Calculated properties

crystal, symmetry, case, theory, remark, result, expt.
Ge11Si, "P3m1, no. 156", -, GGA-PBEsol, -, lowest optical phonon at the zone centre (negative if imaginary) 38.95 cm⁻¹, -
Cd4ClIP6, "C2, no. 5", -, r²SCAN, -, computed smallest direct gap 1.851 eV, -
Cr2MnSb3, "P-3m1, no. 164", -, GGA-PBE, -, magnetic moment 1.35 μB/atom, -
InN6Sc5, "Cmmm, no. 65", "biaxially strained by +1.5% in the (100) plane, cell otherwise fixed", GGA-PBE, -, "hole mass (harmonic mean over directions) 0.347 m_e; energy relative to the unstrained cell 6.915 meV/atom; mean in-plane stress, positive in tension 6.255 GPa", -
BiNa4O6V, "C2/c, no. 15", -, PBE+U, -, magnetic moment 0.00 μB/atom, -
C2Co3Ni, "Pm, no. 6", "biaxial ε_∥ = +2.4%, (001) plane", RPBE, -, volume 9.6 Å³/atom, -
ordered Si0.5Ge0.125Sn0.375, "P2, no. 3", +2% [010] uniaxial strain, GFN1-xTB (tight binding), -, volume 24.9 Å³/atom, -
hcp Ag, P63/mmc, started as hcp, GGA-PBE, -, bulk modulus 91 GPa, Ag (Fm-3m): bulk modulus 105 GPa (adiabatic)
Al3PSb2, "I-4m2, no. 119", -, r²SCAN, without LO-TO splitting, highest zone-center phonon 389 cm-1, -
AsGa3P2, "Imm2, no. 44", +2.4% [001] uniaxial strain, GGA-PBE, -, electron effective mass 0.06 m_e, -
K4O7Rb2V2, "Pc, no. 7", -, PBE+U, -, lattice constant a 6.763 Å; lattice constant b 9.347 Å; lattice constant c 11.45 Å; β of the conventional cell 123.3 °, -
CoNiRuSi6, "I4mm, no. 107", pressure: 4.5 GPa, r²SCAN, -, density of states within about 0.2 eV of the Fermi level 0.309 states/eV per atom, -
TiMoN2, P-3m1, -, r²SCAN, doubtful, mean Fermi velocity 3.428 10⁵ m/s, -
L12 PdCu3, Pm-3m, on the lattice of AuCu3, PET-MAD-S 1.6 (machine-learned potential), -, shear modulus (Hill average) 44.26 GPa; Young's modulus (Hill average) 115.4 GPa; elastic constant C11 132.9 GPa; elastic constant C12 80.36 GPa; elastic constant C44 62.76 GPa; Poisson's ratio (Hill average) 0.303, -
VNbN2, P-6m2, -, PET-OMat-S (machine-learned potential), -, volume 9.8 Å³/atom, -
Co2O8TiW, "Amm2, no. 38", -, GGA-PBE, not the ground state, formation energy -1.67 eV/atom, -
O5Ta2, "Pmmn, no. 59", -, GGA-PBEsol, -, elastic Debye temperature 389.9 K, -
Cd2SnTi12Tl, "P-6m2, no. 187", constrained to the Ti12In2TlSn lattice, r²SCAN, -, density of states within about 0.4 eV of the Fermi level 1.147 states/eV per atom, -
GeNi2Pt2Si3, "Pm, no. 6", -, SCAN, doubtful: it includes the strain energy of another functional's geometry, formation energy -0.63 eV/atom, -
Cu2MgS4Si, "P-3m1, no. 164", -, MACE-MPA-0 (machine-learned potential), -, elastic constant C44 1.62 GPa, -
BGaNP, "P-6m2, no. 187", +0.8% [11-20] uniaxial strain, PBE+D3(BJ), -, computed band gap 0.29 eV, -
SnC7, P-43m, -, LDA, -, computed band gap 1.39 eV, -
RuCoNi2Al4, R-3m, -, SevenNet-0 (machine-learned potential), -, formation energy -0.68 eV/atom, -
Ca3PbF8, Pm-3m, -, GGA-PBE, -, volume 15.0 Å³/atom, -
Al2HfO6Zn, "P-3m1, no. 164", -, LDA, -, computed band gap 1.02 eV, -
GaHgInTe4, "Aem2, no. 39", -, GGA-PBEsol, -, formation energy -0.25 eV/atom, -
stannite-type Cu2FeSe4Sn, -, -, HSE03, -, largest spin moment on one atom 3.340 μB, -
B2 W0.5Mo0.5, -, -, EAM (force field), -, energy relative to the Cmmm order 11.30 meV/atom, -
AlMnMo, "I4mm, no. 107", -, PET-OMat-S (machine-learned potential), -, elastic constant C44 115.1 GPa; Poisson's ratio (Hill average) 0.273; longitudinal speed of sound in a polycrystal 6.741 km/s; transverse speed of sound in a polycrystal 3.765 km/s; elastic Debye temperature 523.2 K, -
Au3Ni5, "I4/mmm, no. 139", -, EAM (force field), -, shear modulus (Hill average) 37.66 GPa; Young's modulus (Hill average) 103.3 GPa; elastic constant C11 185.6 GPa; elastic constant C12 90.84 GPa; elastic constant C13 125.7 GPa; elastic constant C33 152.0 GPa, -
Al2KNaTe4, "I422, no. 97", -1.5% [001] uniaxial strain, PET-OMAD-S (machine-learned potential), without LO-TO splitting, highest zone-center phonon 335 cm-1, -
CoGe4Ni3, "Pm, no. 6", -3% [001] uniaxial strain, GGA-PBEsol, -, longest distance from Ni to its first shell of neighbours 2.754 Å; mean transverse strain 1.055 %, -